Computed values

1. BiRhTb (P-62m): r²SCAN bulk modulus 106 GPa
2. CuLuSi (P63mc): r²SCAN bulk modulus 102 GPa
3. BiBaCs (P63/mmc): r2SCAN+rVV10 bulk modulus 22 GPa
4. Pt4RbGe2 (R-3m): r²SCAN bulk modulus 77 GPa
5. rock-salt HfN (Fm-3m): r²SCAN bulk modulus 284 GPa; vs measured: bulk modulus = 306 GPa (rock salt, from single-crystal elastic constants)
6. Nb2ZrB6 (P6/mmm): PBE bulk modulus 270 GPa
7. Bi2Eu2Ca2O (I4/mmm): r2SCAN+rVV10 bulk modulus 49 GPa
8. GaW4VB2 (I4/mcm): r²SCAN bulk modulus 297 GPa
9. antiperovskite InLa3N: r²SCAN bulk modulus 70 GPa
10. Nb5Sr2O9 (P4/mmm): r²SCAN bulk modulus 198 GPa
11. CeB4C2 (I4/mmm): r²SCAN bulk modulus 225 GPa
12. YPtAl (Pnma): r²SCAN bulk modulus 121 GPa
13. sederholmite (nickel monoselenide): PBE bulk modulus 118 GPa
14. Ru3PaNdSi3 (P4/nmm), spin-paired calculation: r²SCAN bulk modulus 130 GPa
15. Cr3CP (Cmcm): r²SCAN bulk modulus 151 GPa
16. TlBSe3 (Cc): r2SCAN+rVV10 bulk modulus 27 GPa
17. Zn2Lu3P3S2 (R-3m): r2SCAN+rVV10 bulk modulus 88 GPa
18. Bi2Au3NaRb2 (P2/m): r2SCAN+rVV10 bulk modulus 23 GPa
19. ZnSrAsF (P4/nmm): r²SCAN bulk modulus 60 GPa
20. Mg2NiGa (Fm-3m): r²SCAN bulk modulus 77 GPa
21. NiTaB (Cmcm): PBE bulk modulus 256 GPa
22. Os3Hf (Pm-3m): PBE bulk modulus 286 GPa
23. CaPdBN (P4/nmm): r²SCAN bulk modulus 128 GPa
24. ThMn2B6 (Immm): r²SCAN bulk modulus 215 GPa